Q: What does WC give for α-MnSO4 (spins ferromagnetic)?
A: The theoretical bandgap is 1.30 eV.

Q: What does rev-vdW-DF2 give for the indium gallium nitride In5GaN6 in P31m?
A: The theoretical bandgap is 0.00 eV.

Task: estimate the r²SCAN+rVV10 result for Sr2Pb2O3S in Fmm2 (+1.6% biaxial strain in the (001) plane).
Answer: theoretical bandgap 0.73 eV

Measurements on HfO2 (phase not stated) find a band gap of 5.55 eV.
Q: What does HSE06 give for rutile HfO2?
A: The theoretical bandgap is 5.63 eV.